Simulation summary

| crystal | space group | functional | result |
|---|---|---|---|
| TaNbC2 | R-3m | r2SCAN, from the optical spectrum | plasma energy of the free electrons 7.29 eV |
| HfGa2-type TiAl2 | - | phonons alone in r2SCAN, at 300 K | mean free path of electrons at 300 K in r2SCAN 13.1 nm |